Relaxed structures from a DFT study of an O vacancy near the interface of amorphous SiO2 on β-Ga2O3(-201)

They can include metastable forms and reference structures, such as a clean host or a free molecule. Learned potentials proposed many of the starting structures, and made any amorphous part.

A reaction's end (Ga60HO155Si33, charge +1), relaxed in r2SCAN:
249
Lattice="10.5862 0 0 0.3246 10.5813 0 0 0 27.0751" pbc="T T T"
Ga 4.107 6.839 0.308
Ga 8.003 0.599 0.381
Ga 10.274 2.893 0.652
Ga 1.769 4.767 0.698
O 9.793 1.11 0.847
O 3.522 5.17 0.857
O 5.832 7.178 0.909
O 8.06 9.399 0.903
O 1.436 3.032 1.133
O 8.976 6.537 1.06
O 2.081 0.33 1.227
Ga 6.386 8.843 1.324
O 10.773 8.885 1.272
O 6.955 1.643 1.428
O 3.047 8.002 1.394
O 4.128 2.385 1.491
O 6.305 4.481 1.474
O 5.146 10.117 1.532
O 9.084 3.86 1.595
O 0.846 5.977 1.707
Ga 4.568 4.095 2.228
Ga 0.164 0.081 2.284
Ga 7.453 3.242 2.319
Ga 6.594 6.111 2.339
Ga 9.045 8.461 2.276
Ga 5.328 1.217 2.35
Ga 2.486 2.098 2.416
Ga 1.491 7.549 2.436
Ga 3.535 9.611 2.421
Ga 9.704 5.464 2.546
O 7.21 8.002 2.986
O 0.802 1.523 3.327
O 1.719 9.316 3.338
O 9.538 10.054 3.273
O 2.992 3.68 3.421
O 5.092 5.682 3.406
O 10.049 7.29 3.427
O 3.497 0.747 3.471
O 5.794 2.877 3.473
O 7.965 5.319 3.465
O 6.37 0.107 3.658
O 8.537 2.284 3.679
O 4.542 8.547 3.695
O 0.136 4.388 3.758
O 2.323 6.546 3.812
Ga 8.045 0.604 4.174
Ga 10.24 2.684 4.204
Ga 1.853 4.823 4.242
Ga 4.053 6.877 4.273
Ga 6.204 9.046 4.265
Ga 1.556 9.422 5.227
Ga 3.423 0.94 5.31
Ga 5.607 3.081 5.276
Ga 7.786 5.223 5.303
Ga 9.944 7.326 5.289
O 5.098 1.414 5.902
O 7.29 3.557 5.897
O 9.467 5.663 5.92
O 1.031 7.78 5.881
O 3.223 9.847 5.871
O 0.069 0.035 6.021
O 8.738 8.511 6.021
O 7.9 0.713 6.06
O 2.274 2.143 6.105
O 10.109 2.813 6.081
O 4.454 4.253 6.102
O 1.69 4.918 6.113
O 6.596 6.411 6.05
O 3.86 7.033 6.122
O 6.026 9.167 6.096
Ga 9.406 10.047 7.043
Ga 6.111 0.356 7.118
Ga 0.709 1.556 7.087
Ga 8.325 2.451 7.072
Ga 2.91 3.669 7.127
Ga 10.526 4.546 7.102
Ga 5.066 5.788 7.111
Ga 2.092 6.671 7.085
Ga 7.209 7.927 7.113
Ga 4.242 8.804 7.122
O 9.526 1.212 8.088
O 3.283 5.416 8.124
O 5.454 7.554 8.105
O 2.696 8.199 8.135
O 7.62 9.684 8.103
O 6.801 1.859 8.19
O 1.114 3.32 8.172
O 8.975 3.948 8.176
O 0.551 6.079 8.154
O 4.879 10.351 8.152
O 1.714 0.496 8.343
O 8.235 6.83 8.339
O 10.405 8.969 8.287
O 3.933 2.628 8.421
O 6.097 4.721 8.365
Ga 9.944 7.282 8.818
Ga 7.792 5.137 8.897
Ga 1.52 9.399 8.86
Ga 3.39 0.95 8.977
Ga 5.629 3.042 8.979
Ga 9.333 1.405 9.927
Ga 5.251 7.713 9.947
Ga 0.944 3.428 10.032
Ga 3.11 5.546 9.959
Ga 7.405 9.887 9.952
O 4.801 6.005 10.472
O 6.957 8.159 10.452
O 9.115 10.327 10.456
O 0.415 1.775 10.595
O 2.614 3.907 10.636
H 8.383 2.48 10.729
O 9.802 7.324 10.688
O 4.159 8.947 10.695
O 1.294 9.46 10.706
O 3.153 1.166 10.805
O 7.669 5.198 10.796
O 2.019 6.802 10.75
O 5.979 0.413 10.909
O 5.706 3.221 10.859
O 10.358 4.579 10.978
Ga 7.973 7.065 11.578
Ga 10.192 9.215 11.589
Ga 5.72 4.951 11.748
Ga 0.501 6.217 11.675
Ga 2.668 8.384 11.752
Ga 1.45 0.702 11.882
Ga 3.482 2.811 12.025
Ga 8.785 4.232 12.047
Ga 4.609 10.461 11.96
Ga 6.302 1.86 12.13
O 8.652 8.655 12.486
O 6.375 6.461 12.636
O 10.371 0.161 12.689
O 2.897 10.016 12.704
O 4.212 4.416 12.821
O 0.685 7.875 12.827
O 4.659 1.594 12.876
O 1.886 2.307 12.939
O 1.419 5.183 13.003
O 8.97 5.965 12.961
O 3.639 7.288 13.001
O 7.016 3.626 13.15
O 5.643 9.388 13.199
O 7.487 0.776 13.303
O 9.651 3.02 13.268
Ga 9.232 1.244 13.524
Ga 7.418 9.516 13.473
Ga 3.105 5.68 13.582
Ga 0.812 3.569 13.683
Ga 5.368 7.628 13.717
Si 8.382 6.607 14.419
Si 0.533 7.895 14.456
O 7.343 7.87 14.515
Si 6.967 3.882 14.812
O 0.845 9.4 14.943
O 9.739 7.267 15.045
O 7.774 5.262 15.138
O 1.627 6.88 15.072
O 0.672 4.202 15.397
O 4.814 7.209 15.401
O 9.313 0.568 15.478
O 7.638 2.56 15.507
O 5.476 3.983 15.455
O 3.103 5.146 15.597
Si 1.462 5.491 15.92
Si 0.529 10.478 16.081
O 1.18 1.167 16.276
Si 8.089 1.301 16.4
O 3.228 2.807 16.4
Si 4.159 4.117 16.375
O 6.909 0.301 16.844
Si 4.843 8.029 16.751
O 3.909 9.384 16.806
O 6.378 8.465 17.126
Si 2.137 2.03 17.302
O 0.924 5.893 17.359
O 0.411 9.636 17.429
O 8.926 1.714 17.693
O 4.461 4.601 17.89
O 4.231 7.165 17.997
Si 6.761 9.767 17.991
O 3.052 1.078 18.2
O 8.077 4.119 18.161
O 1.291 2.962 18.323
Si 3.812 10.123 18.261
Si 10.738 6.267 18.736
O 9.117 6.411 18.673
Si 4.848 5.917 18.804
O 6.454 6.113 18.784
O 5.37 10.135 18.792
Si 8.444 2.716 18.867
Si 0.961 9.235 18.916
O 8.001 9.517 19.006
Si 7.878 5.448 19.082
O 2.553 9.47 19.078
O 0.724 7.678 19.22
O 7.075 2.154 19.53
Si 0.616 3.459 19.731
O 0.524 5.072 19.741
O 9.713 2.828 19.848
O 10.541 10.106 19.847
O 4.282 5.888 20.316
Si 8.994 9.784 20.278
O 7.885 4.954 20.618
Si 6.924 1.539 21.041
O 8.084 0.435 21.114
O 1.4 3.06 21.055
O 5.47 0.871 21.253
O 9.099 8.537 21.304
O 3.3 10.276 21.709
Si 4.379 5.59 21.932
Si 7.288 4.347 22.008
O 7.311 2.728 22.056
O 5.725 4.721 22.141
Si 4.124 0.808 22.155
O 3.538 2.295 22.165
Si 2.334 3.334 22.345
O 3.021 4.796 22.337
O 0.877 8.784 22.532
Si 9.818 8.649 22.768
Si 2.156 9.773 22.817
O 4.51 6.875 22.91
O 8.26 4.915 23.153
O 1.186 0.584 23.293
O 9.272 10.002 23.493
O 9.312 7.338 23.573
O 4.551 0.502 23.681
O 1.467 3.091 23.717
O 3.061 9.185 24.015
Si 8.262 6.21 24.128
O 6.723 6.624 24.247
Si 0.921 1.716 24.394
Si 5.215 7.174 24.379
O 5.527 8.755 24.645
Si 4.402 9.885 24.642
O 9.928 1.597 24.74
Si 8.997 0.238 24.89
O 8.715 5.785 25.603
O 4.275 6.672 25.579
O 7.68 0.719 25.662
O 1.673 1.418 25.814
O 9.932 9.693 25.905
O 4.085 10.463 26.122
O 0.233 7.221 26.31
O 1.81 9.364 26.335
Si 2.264 0.16 26.67
O 10.714 4.629 26.719
Si 0.375 8.772 26.694
Si 9.785 6.033 26.766

A reaction's end (Ga60HO155Si33, charge +1), relaxed in r2SCAN:
249
Lattice="10.5862 0 0 0.3246 10.5813 0 0 0 27.0751" pbc="T T T"
Ga 8.005 0.616 0.334
Ga 4.112 6.843 0.308
Ga 10.282 2.913 0.597
Ga 1.776 4.782 0.663
O 9.788 1.135 0.818
O 3.523 5.182 0.877
O 5.837 7.19 0.899
O 8.065 9.419 0.873
O 8.984 6.556 1.026
O 1.43 3.061 1.133
O 2.067 0.356 1.215
O 10.768 8.906 1.24
Ga 6.392 8.86 1.273
O 6.958 1.657 1.392
O 6.31 4.5 1.447
O 3.051 8.017 1.368
O 4.125 2.402 1.468
O 5.151 10.131 1.495
O 9.094 3.877 1.555
O 0.853 5.991 1.676
Ga 0.163 0.11 2.244
Ga 4.575 4.106 2.21
Ga 9.051 8.484 2.243
Ga 5.331 1.233 2.308
Ga 7.46 3.257 2.266
Ga 6.607 6.128 2.314
Ga 2.484 2.117 2.397
Ga 1.488 7.567 2.392
Ga 3.538 9.63 2.374
Ga 9.71 5.481 2.501
O 7.221 8.024 2.957
O 9.538 10.081 3.24
O 0.799 1.542 3.311
O 1.728 9.326 3.29
O 3.499 0.757 3.439
O 5.798 2.897 3.44
O 3.004 3.686 3.421
O 7.981 5.347 3.437
O 5.109 5.694 3.391
O 10.065 7.313 3.393
O 6.366 0.134 3.626
O 8.53 2.319 3.64
O 0.135 4.418 3.733
O 4.54 8.573 3.667
O 2.323 6.569 3.783
Ga 8.041 0.638 4.125
Ga 10.23 2.714 4.16
Ga 1.856 4.843 4.203
Ga 4.059 6.896 4.223
Ga 6.212 9.065 4.218
Ga 5.62 3.11 5.241
Ga 9.966 7.329 5.25
Ga 1.586 9.416 5.156
Ga 3.445 0.953 5.27
Ga 7.796 5.241 5.273
O 0.099 0.035 5.92
O 5.11 1.442 5.867
O 7.3 3.582 5.878
O 9.476 5.681 5.9
O 1.044 7.801 5.863
O 3.222 9.872 5.854
O 7.915 0.748 6.018
O 10.103 2.834 6.047
O 6.618 6.443 6.021
O 8.759 8.518 5.975
O 2.296 2.155 6.071
O 4.468 4.271 6.094
O 1.688 4.939 6.082
O 3.875 7.053 6.076
O 6.041 9.194 6.052
Ga 9.434 10.055 6.925
Ga 0.724 1.561 6.964
Ga 2.102 6.67 7.03
Ga 6.116 0.391 7.085
Ga 8.332 2.475 7.081
Ga 2.91 3.692 7.102
Ga 10.521 4.578 7.087
Ga 5.08 5.826 7.07
Ga 7.232 7.952 7.084
Ga 4.286 8.825 7.051
O 9.609 1.15 7.987
O 7.643 9.713 8.034
O 6.794 1.905 8.149
O 1.113 3.343 8.121
O 3.279 5.447 8.089
O 0.553 6.135 8.145
O 5.473 7.599 8.068
O 2.767 8.175 8.104
O 4.848 10.388 8.097
O 8.975 3.972 8.166
O 6.113 4.791 8.332
O 8.265 6.864 8.325
O 10.438 9.022 8.271
O 1.652 0.527 8.383
O 3.918 2.649 8.396
Ga 1.614 9.331 8.82
Ga 5.612 3.116 8.902
Ga 7.807 5.181 8.899
Ga 9.949 7.339 8.861
Ga 3.39 0.975 8.998
Ga 10.111 0.673 9.675
Ga 3.061 5.647 9.914
Ga 5.232 7.799 9.907
Ga 7.402 9.93 9.87
Ga 0.909 3.519 9.964
O 4.749 6.098 10.426
O 6.953 8.206 10.384
O 9.051 10.404 10.482
O 2.576 4.007 10.59
O 1.05 9.803 10.569
O 5.84 0.417 10.677
O 0.314 1.953 10.676
O 1.998 6.998 10.674
O 9.767 7.462 10.741
O 4.116 9.015 10.681
O 3.105 1.247 10.812
O 5.684 3.349 10.782
O 10.374 4.796 10.793
O 7.652 5.233 10.811
Ga 0.532 6.355 11.644
Ga 6.465 1.846 11.743
Ga 5.64 5.066 11.722
Ga 7.889 7.239 11.674
Ga 10.089 9.31 11.744
Ga 2.719 8.42 11.819
Ga 8.926 4.481 11.947
Ga 1.344 0.823 12.019
Ga 3.483 2.865 11.963
Ga 4.634 10.544 11.965
O 6.308 6.574 12.578
O 8.505 8.814 12.566
O 10.176 0.348 12.706
O 4.828 1.711 12.72
O 2.851 10.085 12.657
O 4.145 4.484 12.812
O 0.718 7.985 12.817
Ga 8.649 1.449 12.891
O 1.366 5.212 12.919
O 1.895 2.391 12.959
O 8.915 6.093 12.998
O 3.617 7.291 12.995
O 9.529 3.189 13.101
O 5.684 9.449 13.214
H 5.812 3.296 13.576
O 6.627 3.842 13.593
Ga 0.706 3.599 13.652
Ga 3.022 5.715 13.664
Ga 5.334 7.695 13.73
Ga 7.423 9.548 13.882
O 7.63 0.63 14.337
Si 8.442 6.655 14.531
Si 0.637 7.937 14.478
O 7.312 7.818 14.616
O 1.655 6.763 14.987
O 9.801 7.392 15.044
O 1.118 9.371 14.962
Si 7.023 3.983 15.227
O 7.927 5.333 15.317
O 0.632 4.203 15.364
O 4.718 7.256 15.377
O 7.774 2.653 15.657
O 9.475 0.254 15.771
O 3.08 5.071 15.751
O 5.564 4.117 15.926
Si 1.443 5.439 15.97
Si 8.098 1.085 16.159
Si 0.671 10.348 16.192
O 1.326 1.038 16.412
O 3.325 2.704 16.54
Si 4.122 4.09 16.632
O 6.84 0.183 16.764
Si 4.817 8.005 16.778
O 3.924 9.38 16.895
O 6.365 8.359 17.147
O 0.844 5.935 17.345
Si 2.22 1.921 17.435
O 0.725 9.342 17.444
O 8.746 1.566 17.631
O 4.192 7.097 17.977
Si 6.796 9.7 17.952
O 8.081 4.101 18.126
O 4.249 4.555 18.171
O 3.091 1.004 18.415
O 1.339 2.915 18.358
Si 3.875 10.048 18.395
Si 8.383 2.627 18.744
O 9.077 6.406 18.695
O 6.403 6.027 18.789
Si 10.693 6.23 18.776
Si 4.795 5.922 18.895
O 8.07 9.442 18.929
O 5.449 10.034 18.854
Si 1.083 9.093 18.996
Si 7.854 5.4 19.075
O 2.671 9.323 19.238
O 0.761 7.56 19.373
O 7.001 2.207 19.511
O 9.666 2.723 19.744
Si 0.556 3.373 19.718
O 0.451 4.983 19.713
O 10.607 10.044 19.793
Si 9.039 9.772 20.194
O 4.275 6.042 20.41
O 7.87 4.93 20.618
O 8.098 0.439 20.997
Si 6.922 1.539 20.99
O 1.323 3.025 21.08
O 5.471 0.872 21.255
O 9.111 8.554 21.267
O 3.294 10.293 21.728
Si 7.264 4.321 21.996
Si 4.362 5.605 21.979
O 7.302 2.702 22.051
Si 4.129 0.82 22.152
O 3.514 2.296 22.174
O 5.701 4.714 22.151
Si 2.3 3.332 22.328
O 2.994 4.793 22.324
O 0.874 8.799 22.538
Si 9.808 8.661 22.73
Si 2.155 9.783 22.824
O 4.489 6.873 22.977
O 8.225 4.913 23.147
O 1.181 0.584 23.328
O 9.299 7.35 23.543
O 9.248 10.014 23.456
O 4.573 0.495 23.674
O 1.445 3.111 23.717
O 3.063 9.191 24.023
Si 8.254 6.22 24.098
O 6.726 6.66 24.268
Si 0.888 1.743 24.385
Si 5.212 7.179 24.42
Si 4.395 9.906 24.648
O 9.889 1.622 24.711
O 5.498 8.757 24.743
Si 8.971 0.254 24.844
O 7.653 0.723 25.627
O 8.727 5.79 25.571
O 4.272 6.629 25.601
O 1.604 1.471 25.836
O 9.919 9.718 25.873
O 4.056 10.541 26.104
O 0.238 7.245 26.28
O 1.799 9.401 26.32
Si 2.234 0.208 26.649
O 0.143 4.647 26.685
Si 9.792 6.052 26.725
Si 0.365 8.799 26.656

A reaction's end (Ga60HO155Si33, charge +1), relaxed in HSE06:
249
Lattice="10.5862 0 0 0.3246 10.5813 0 0 0 27.0751" pbc="T T T"
Ga 4.112 6.84 0.306
Ga 8.001 0.604 0.371
Ga 10.266 2.907 0.665
Ga 1.76 4.776 0.697
O 9.782 1.127 0.847
O 3.512 5.178 0.849
O 5.826 7.185 0.924
O 8.053 9.411 0.909
O 1.432 3.04 1.123
O 8.975 6.544 1.059
O 2.078 0.33 1.218
Ga 6.384 8.849 1.329
O 10.769 8.894 1.274
O 6.95 1.647 1.419
O 3.049 8.006 1.394
O 4.122 2.392 1.498
O 6.296 4.488 1.486
O 5.145 10.12 1.543
O 9.076 3.87 1.604
O 0.839 5.987 1.706
Ga 4.558 4.102 2.225
Ga 0.154 0.09 2.278
Ga 5.325 1.225 2.342
Ga 7.442 3.242 2.309
Ga 6.581 6.117 2.349
Ga 9.038 8.475 2.282
Ga 2.479 2.108 2.412
Ga 1.494 7.556 2.428
Ga 3.529 9.62 2.419
Ga 9.693 5.479 2.547
O 7.201 8.021 2.988
O 0.787 1.538 3.31
O 1.712 9.32 3.335
O 9.53 10.068 3.268
O 2.977 3.694 3.407
O 5.077 5.693 3.404
O 10.034 7.3 3.428
O 3.478 0.755 3.471
O 5.788 2.881 3.472
O 7.956 5.344 3.469
O 6.364 0.118 3.657
O 8.53 2.29 3.674
O 4.533 8.555 3.696
O 10.715 4.397 3.754
O 2.317 6.552 3.808
Ga 8.038 0.614 4.17
Ga 10.229 2.695 4.197
Ga 1.843 4.832 4.238
Ga 4.043 6.887 4.271
Ga 6.191 9.062 4.261
Ga 1.556 9.418 5.224
Ga 3.42 0.938 5.309
Ga 5.608 3.076 5.275
Ga 7.785 5.224 5.305
Ga 9.942 7.325 5.289
O 5.096 1.41 5.895
O 7.29 3.556 5.888
O 9.466 5.662 5.914
O 1.03 7.778 5.872
O 3.222 9.845 5.864
O 0.074 0.028 6.026
O 8.742 8.505 6.034
O 7.903 0.71 6.055
O 2.279 2.137 6.117
O 10.111 2.81 6.075
O 4.459 4.245 6.112
O 1.691 4.915 6.11
O 6.599 6.404 6.065
O 3.86 7.028 6.12
O 6.028 9.164 6.091
Ga 9.406 10.046 7.039
Ga 6.106 0.355 7.117
Ga 0.706 1.555 7.082
Ga 8.323 2.45 7.068
Ga 2.909 3.669 7.126
Ga 10.524 4.546 7.099
Ga 5.064 5.786 7.109
Ga 2.089 6.671 7.082
Ga 7.206 7.927 7.113
Ga 4.238 8.804 7.121
O 9.521 1.212 8.081
O 3.277 5.417 8.124
O 0.543 6.085 8.141
O 5.447 7.557 8.104
O 2.686 8.205 8.122
O 7.61 9.687 8.102
O 4.867 10.357 8.139
O 6.792 1.864 8.172
O 1.107 3.323 8.172
O 8.967 3.953 8.161
O 1.708 0.496 8.344
O 8.234 6.829 8.342
O 10.403 8.968 8.286
O 3.932 2.631 8.426
O 6.096 4.721 8.369
Ga 9.94 7.284 8.817
Ga 7.791 5.137 8.895
Ga 1.514 9.4 8.858
Ga 3.383 0.954 8.969
Ga 5.63 3.043 8.975
Ga 9.339 1.389 9.921
Ga 5.254 7.702 9.945
Ga 0.941 3.422 10.032
Ga 3.112 5.536 9.959
Ga 7.41 9.875 9.953
O 6.959 8.149 10.445
O 9.12 10.315 10.447
O 4.8 5.996 10.469
O 0.415 1.768 10.589
O 2.609 3.901 10.632
H 8.378 2.465 10.71
O 9.806 7.314 10.687
O 4.165 8.931 10.698
O 1.292 9.444 10.704
O 3.152 1.158 10.799
O 7.678 5.195 10.795
O 2.028 6.789 10.762
O 5.988 0.398 10.914
O 5.729 3.216 10.854
O 10.363 4.572 10.987
Ga 7.971 7.059 11.577
Ga 10.192 9.209 11.59
Ga 5.72 4.943 11.746
Ga 0.504 6.215 11.674
Ga 2.674 8.377 11.75
Ga 1.447 0.696 11.88
Ga 3.472 2.8 12.023
Ga 4.607 10.453 11.953
Ga 6.299 1.851 12.124
Ga 8.788 4.239 12.052
O 8.644 8.651 12.474
O 6.371 6.456 12.632
O 10.365 0.161 12.683
O 2.895 10.01 12.69
O 4.205 4.407 12.806
O 0.674 7.869 12.833
O 4.655 1.588 12.858
O 1.878 2.304 12.932
O 1.416 5.18 13.007
O 8.96 5.964 12.962
O 3.636 7.279 13.011
O 7.015 3.621 13.153
O 5.641 9.379 13.191
O 7.488 0.769 13.3
O 9.65 3.014 13.26
Ga 9.229 1.242 13.523
Ga 7.412 9.512 13.459
Ga 3.103 5.667 13.572
Ga 0.807 3.565 13.678
Ga 5.365 7.624 13.719
Si 8.37 6.606 14.414
Si 0.519 7.892 14.459
O 7.34 7.87 14.503
Si 6.961 3.88 14.81
O 0.822 9.398 14.948
O 9.725 7.263 15.04
O 7.765 5.261 15.131
O 1.611 6.879 15.076
O 0.682 4.196 15.39
O 4.826 7.219 15.41
O 9.32 0.588 15.486
O 7.629 2.56 15.508
O 5.47 3.983 15.451
O 3.102 5.152 15.589
Si 1.459 5.487 15.913
Si 0.528 10.483 16.084
O 1.19 1.16 16.285
Si 8.09 1.312 16.407
O 3.225 2.825 16.414
Si 4.16 4.13 16.376
Si 4.861 8.034 16.759
O 3.923 9.382 16.809
O 6.92 0.307 16.858
O 6.393 8.475 17.127
Si 2.147 2.027 17.308
O 0.919 5.877 17.352
O 0.41 9.643 17.428
O 8.92 1.734 17.696
O 4.477 4.622 17.882
O 4.257 7.178 18.012
Si 6.767 9.771 17.998
O 3.077 1.077 18.188
O 8.066 4.125 18.181
O 1.302 2.942 18.339
Si 3.821 10.121 18.26
Si 10.75 6.261 18.733
O 9.131 6.401 18.693
Si 4.863 5.924 18.813
O 6.466 6.12 18.814
O 5.375 10.13 18.796
Si 8.444 2.724 18.88
Si 0.963 9.234 18.909
O 7.998 9.52 19.02
Si 7.886 5.449 19.105
O 2.551 9.484 19.068
O 0.74 7.673 19.199
O 7.086 2.153 19.551
Si 0.625 3.459 19.735
O 0.549 5.071 19.734
O 9.72 2.839 19.846
O 10.539 10.09 19.844
O 4.289 5.879 20.319
Si 8.996 9.779 20.285
O 7.897 4.949 20.637
O 8.096 0.431 21.124
Si 6.935 1.533 21.058
O 1.392 3.069 21.068
O 5.487 0.86 21.275
O 9.104 8.535 21.309
O 3.316 10.261 21.711
Si 4.389 5.581 21.933
Si 7.295 4.34 22.021
O 3.537 2.284 22.133
O 7.317 2.723 22.071
O 5.734 4.715 22.143
Si 4.128 0.802 22.156
Si 2.343 3.328 22.344
O 3.036 4.784 22.341
O 0.886 8.78 22.528
Si 9.829 8.638 22.768
Si 2.164 9.767 22.811
O 4.519 6.865 22.91
O 8.26 4.907 23.169
O 1.197 0.581 23.274
O 9.283 9.982 23.502
O 9.329 7.322 23.563
O 4.529 0.517 23.69
O 1.488 3.079 23.718
O 3.058 9.184 24.016
Si 8.27 6.211 24.129
O 6.738 6.642 24.237
Si 0.934 1.703 24.382
Si 5.227 7.179 24.37
O 5.528 8.764 24.616
Si 4.398 9.885 24.637
O 9.941 1.586 24.722
Si 9.006 0.236 24.886
O 8.714 5.797 25.607
O 4.301 6.684 25.58
O 7.692 0.727 25.652
O 1.681 1.399 25.799
O 9.933 9.704 25.917
O 4.085 10.444 26.123
O 0.225 7.229 26.313
O 1.806 9.357 26.337
Si 2.263 0.15 26.665
O 10.704 4.638 26.727
Si 0.37 8.777 26.7
Si 9.781 6.041 26.771
